compound, system, method, remark, "solute binding energy at the most stable site relative to an interstitial site in bulk Ru, negative if bound [eV]"
N at the coincidence interface of Ru(0001) with two sheets of graphene, "one solute atom per 0.82 nm², matched at 13:16 surface cells, rotated by 13.9°, graphene strained by -1% and -1%", RPBE+D4, "not checked against measurements; an idealized interface, with no sites tried inside the graphene", -1.92